According to r2SCAN+D3(BJ), chlorine replacing selenium (ClSe) (site 5 of 7) in Hf3 Se7 Te1 Zr1 (space group P3m1) (1/21 substitution) has a lattice constant a of 3.760 angstrom, a cell parameter along the c axis of 25.16 angstrom, an average bond length at the dopant site (3 nearest neighbors) of 2.708 angstrom and a relative change in volume per atom of -0.576 %. At the r2SCAN level, indium replacing cobalt (InCo) in B1 Co2 (space group I4/mcm) (1/16 substitution) shows a lattice constant a of 5.015 angstrom, a cell parameter along the c axis of 4.277 angstrom, an average bond length at the dopant site (15 nearest neighbors) of 2.563 angstrom and a relative change in volume per atom of 4.217 %. At the r2SCAN level, Sb substituting for Se in a sheet of WMoS3Se (1 in 6) shows a lattice constant a of 3.214 angstrom, a b-axis lattice constant of 5.569 angstrom, a thickness d from the bottommost to the topmost atom of 3.620 angstrom, an average bond length at the dopant site (3 nearest neighbors) of 2.773 angstrom and a per-atom area change ΔA/A$_0$ of 0.031 %. At the r2SCAN level, As6 Ca3 Hf2 Y1 (space group C2/m) shows a lattice constant a of 6.940 angstrom, a b-axis lattice constant of 12.04 angstrom and a cell parameter along the c axis of 7.199 angstrom. According to r2SCAN, Ir1 Ti2 V2 (space group I4/mmm) has a lattice constant a of 3.062 angstrom, a cell parameter along the c axis of 15.47 angstrom, a crystal density of 8.920 g/cm³, an average nearest-neighbor distance of 2.628 angstrom and a shortest interatomic contact of 2.539 angstrom. At the r2SCAN level, Cu2 Hg1 Pb1 S3 Se1 (space group Cm) shows a lattice constant a of 8.036 angstrom, a b-axis lattice constant of 8.075 angstrom, a cell parameter along the c axis of 6.946 angstrom, a crystal density of 6.406 g/cm³, an average nearest-neighbor distance of 2.382 angstrom and an average distance from Pb to its 4 nearest neighbors of 2.634 angstrom. According to r2SCAN, Al1 Fe1 Mn1 Mo1 V1 (space group R3m) has a lattice constant a of 4.077 angstrom and a cell parameter along the c axis of 12.95 angstrom. According to r2SCAN, Ga substituting for Pt in fluorite-type PtAl2 (space group Fm-3m) (1 in 16) has a lattice constant a of 5.911 angstrom, an average bond length at the dopant site (8 nearest neighbors) of 2.630 angstrom and a relative change in volume per atom of 0.341 %. At the r2SCAN level, boron replacing carbon (B$_\text{C}$) in C2 Se1 Sn1 V4 (space group P$\bar{6}$m2) (1/8 substitution) shows a lattice constant a of 3.152 angstrom, a cell parameter along the c axis of 11.98 angstrom, an average bond length at the dopant site (6 nearest neighbors) of 2.114 angstrom and a relative change in volume per atom of 0.343 %. According to r2SCAN, Cd1 In1 Si2 Sr4 (space group Pmm2) has a lattice constant a of 4.489 angstrom, a b-axis lattice constant of 4.755 angstrom, a cell parameter along the c axis of 11.98 angstrom, a crystal density of 4.116 g/cm³, an average nearest-neighbor distance of 3.065 angstrom and an average distance from Si to its 2 nearest neighbors of 2.744 angstrom. According to r2SCAN, iron replacing cobalt (FeCo) in Al3 Co1 Ru2 (space group I4/mmm) (25% Fe-doped) has a lattice constant a of 4.174 angstrom, a cell parameter along the c axis of 17.64 angstrom, an average bond length at the dopant site (8 nearest neighbors) of 2.637 angstrom and a relative change in volume per atom of 1.159 %. At the r2SCAN+D3(BJ) level, P substituting for Se (next to 3 Sn) in SnPtS3Se (space group Cm) (1 in 6) shows a lattice constant a of 12.88 angstrom, a b-axis lattice constant of 3.667 angstrom, a cell parameter along the c axis of 12.57 angstrom, an average bond length at the dopant site (3 nearest neighbors) of 2.562 angstrom and a relative change in volume per atom of -3.096 %. At the r2SCAN level, lanthanum replacing strontium (LaSr) in Rh2 Sr3 Zn1 (space group R$\bar{3}$c) (1/12 substitution) shows a lattice constant a of 8.724 angstrom, a cell parameter along the c axis of 14.98 angstrom, an average bond length at the dopant site (6 nearest neighbors) of 3.043 angstrom and a relative change in volume per atom of -0.606 %. According to r2SCAN, As substituting for N (site 3 of 4) in InAl2N2P (space group Cm) (1 in 12) has a lattice constant a of 12.92 angstrom, a b-axis lattice constant of 3.548 angstrom, a cell parameter along the c axis of 8.394 angstrom, an average bond length at the dopant site (4 nearest neighbors) of 2.410 angstrom and a relative change in volume per atom of 4.303 %. At the r2SCAN+rVV10 level, Nb2 Pt1 Te6 (space group C2/m) shows a lattice constant a of 13.75 angstrom, a b-axis lattice constant of 3.573 angstrom and a cell parameter along the c axis of 11.27 angstrom. At the r2SCAN level, Ga6 Nb1 Ti1 (space group P4/mmm) shows a lattice constant a of 3.770 angstrom and a cell parameter along the c axis of 8.750 angstrom.